Computed values

polar orthorhombic Hf0.5Zr0.5O2 (space group 29) with a cation-site Ce fraction of 6.25%, (111)-oriented film at -1% epitaxial strain, biaxial, one Hf15Zr15Ce2O64 special quasirandom structure, uniform switching through the t-phase by r²SCAN+rVV10 → mean travel of the anions relative to the cations 0.576 Å, effective charge of an anion over its travel -1.96 e
the transition state of the gas-phase ligand exchange CoCp2 + AlH3 → CoHCp + AlH2Cp, doublet path, step 1 of 2 by ωB97X-D3(BJ) → magnitude of the imaginary frequency 304 cm-1, Co-Al distance (additional bond between the two reactants) 2.89 Å, Co-Al Mayer bond order (additional bond between the two reactants) 0.15, total Hirshfeld charge on the first reactant's atoms 0.26 e, net spin population on the first reactant's atoms 0.99
clean Si(001)-(2×1) apart from the reaction site, reaction PHC(CH3)3* → PC(CH3)3* + H* (decomposition of an adsorbed fragment; the group's H moves to a surface Si atom that is three or more bonds from its site, and its P atom bonds to a surface Si atom that is two bonds from its site) at the two atoms of one dimer (Si-PHC(CH3)3 and Si-H), lateral cell area of 2.36 nm² by transition-state theory on HSE06-D3(BJ)//r²SCAN+rVV10 (remark: r2SCAN+rVV10 missed its lab check on barriers) → log10 of the rate constant of crossing the barrier in s⁻¹ (400 °C) 5.0, log10 of the rate constant of crossing the barrier in s⁻¹ (600 °C) 6.8, log10 of the rate constant of crossing the barrier in s⁻¹ (800 °C) 7.9, log10 of the rate constant of crossing the barrier in s⁻¹ (1000 °C) 8.7
Rh(111) with adsorbed CH3C(CH2)OH by detailed balance with unit sticking on optB88-vdW//rev-vdW-DF2 (remark: the same calculation in rev-vdW-DF2 missed its lab check on binding energies) → log10 of the desorption rate constant in s⁻¹ (200 °C) 4.1, log10 of the desorption rate constant in s⁻¹ (300 °C) 6.5, log10 of the desorption rate constant in s⁻¹ (400 °C) 8.1
amorphous Al2O3 surface with an OH density of 7.2 nm⁻², reaction [CH3O3S]* + MoO2Cl2 → Cl* + [CH3O3S]MoO2Cl at a full inhibitor layer of methanesulfonic acid (bound by MeSO3H + OH* → CH3SO3* + H2O; 3.6 per nm²), slab cell with a surface area of 1.11 nm² by HSE06-D3(BJ)//r²SCAN+rVV10 (remark: not checked against measurements; from a constrained structure, not a true saddle; one patch of a glass that a learned potential made; the slab has a lower form; the true top may be higher) → transition-state energy (relative to the separated reactants) 0.11 eV, activation barrier (from the adsorbed state) 1.15 eV
InMe3 adsorbed on chlorinated monoclinic HfO2(-111), with 2.3 terminal Cl and 6.9 bridging Cl per nm², molecularly adsorbed at 0.76 per nm² by RPBE-D3//r²SCAN+rVV10 (remark: not checked against measurements; at best metastable, as a reacted form is lower in r2SCAN+rVV10) → adsorption energy (negative if bound) -0.49 eV
gaseous WI, name: tungsten monoiodide by ωB97X-D3(BJ) → Hirshfeld charge on the W atom 0.18 e, Hirshfeld charge on the I atom -0.18 e, Hirshfeld spin population on the W atom 4.82, Hirshfeld spin population on the I atom 0.18
surface reaction WF(ads) → W(ads) + F(ads) on W(110) by RPBE//rev-vdW-DF2 (remark: this method puts whole depositions too far uphill) → reaction energy (each species adsorbed separately) 0.86 eV
am-InGaZnO4, O atom (bonded to 2 In and 2 Ga; 3.80 Å from the defect) at interstitial H (charge -1; as H on metal; nearest metals Ga at 1.9 Å, In at 1.9 Å, Ga at 3.2 Å, Ga at 3.2 Å and Ga at 3.4 Å) by HSE06 on r²SCAN geometries (remark: such values missed their lab check; a learned potential made the glass; usually not the lowest form at this charge; includes a lasting rearrangement of the glass) → quadrupole coupling C_Q of ¹⁷O 2.87 MHz
clean (010)-oriented NiSi surface (Pnma convention, b shorter than a and c), reacted SF6 (split into F3S (on Ni) and 3 × F (on Si)), 0.89 nm⁻² coverage by r²SCAN on r²SCAN+rVV10 geometries (remark: the thin slab distorts; the surface is metastable, as it has a lower form; other products may be lower) → work function with the adsorbate 5.02 eV
aqueous cleavage of the Ge-Ge bond of Ge(OGeH3)3-GeH3 (a cluster model of germanium under its native oxide) by water, associative route in pure H₂O, 3 explicit waters in addition to the reactants by LC-ωPBE-D3(BJ)/SMD//B3LYP-D4 (remark: this method missed its lab check; the change with temperature is unreliable; ωB97M-V's barriers for Ge and SiGe are far above those from measured etch rates) → log10 of the Eyring rate per bond in s⁻¹ (80 °C, in pure water) -13.5, log10 of the Eyring rate per bond in s⁻¹ (160 °C, in pure water) -10.4
gas-phase dissociative ionization e⁻ + MoCp2(OMe)2 → MoCp(OMe)2⁺ + Cp + 2 e⁻ by B2GP-PLYP-D3(BJ)//ωB97X-D3(BJ) (remark: not checked against measurements) → thermochemical threshold energy at 0 K 8.20 eV